Calculated properties

A 2D sheet of SnB2O3F2 (P31m) (layer count 2) was studied in rVV10, where its cleavage energy equals 2.23 J m-2.
A 2D sheet of HfSn2S2Se4 (C2/m) (layer count 2) was studied in rev-vdW-DF2, where its electron affinity (EA) equals 5.74 eV.
The (001) face of Ni6Cu5Al (Immm) (10.7 Å thick) was studied in PBEsol, where its calculated energy gap equals 0.00 eV.
AcOH (R-3m) was studied in BEEF-vdW (remark: doubtful: it includes the strain energy of another functional's geometry), where its E_f equals -2.20 eV per atom.
A Hg_In center (site 3 of 4) in In2AlPSb2 (P3m1) (substituted fraction x = 1/16) was studied in PBEsol (remark: doubtful: the moment doesn't fit the electron count, so bands are partly filled on this k-mesh), where its total spin moment m_s of the cell equals 0.531 μB and its largest atomic spin magnetic moment equals 0.061 μB.
Boron on the zinc site (site 2 of 3) in Zn3S2Se (P21) (1 in 12) was studied in r2SCAN+rVV10, where its substitution energy equals 3.71 eV.
Within HSE06, the (010) face of Rb2Au2SeTe (Amm2) (3.5 Å thick) is found to have an avg. NN distance r_NN of 2.808 Å, an extent of the slab's atomic coordinates along the surface normal of 0.000 Å and a shortest nearest-neighbor distance of 2.454 Å.
Within PBEsol, a neutral Co interstitial in Zr4CoAg (P4/mmm) (24-atom cell) is found to have an electronic density of states near the Fermi level (within about 0.4 eV) of 0.828 states/eV per atom, a total spin moment m_s of the cell of 0.000 μB and a largest atomic spin magnetic moment of 0.000 μB.
Within HSE06, the (010) surface of Ca3Cu4Si2 (C2/m) (4.0 Å film) is found to have a WF of 2.96 eV.
A 2D sheet of TiS3 was studied in SCAN, where its ionization energy equals 5.55 eV.
The (100) face of AuTlS2 (P4/mbm) (7.4 Å thick) was studied in HISS+SOC (remark: doubtful: it includes the strain energy of another functional's geometry), where its E_surf equals 0.12 J m-2.
The (001) face of AuZn5 (P21/m) (11.3 Å thick) was studied in r2SCAN+SOC, where its calculated energy gap equals 0.00 eV.
The (100) face of V5Mo2 (C2/m) (9.0 Å thick) was studied in HSE06 (remark: doubtful: it includes the strain energy of another functional's geometry), where its E_surf equals 3.09 J m-2.
Within LDA, a Ru_i^0 center in Ca2RuIr3Si4 (P-4m2) (40-atom simulation cell, with respect to the elemental phases) (remark: doubtful: it includes the strain energy of another functional's geometry) is found to have a formation energy of 2.64 eV.
Ca substituting for Mg in NaMgSb (P4/nmm) (1 in 16) was studied in GW (G0W0@r2SCAN), where its calculated widest band gap in the vicinity of the Fermi level equals 1.793 eV and its calculated occupied-unoccupied gap equals 1.793 eV.
A W_La center (site 1 of 2) in C-type La2O3 (substituted fraction x = 1/16) was studied in mBEEF, where its total spin moment m_s of the cell equals 3 μB.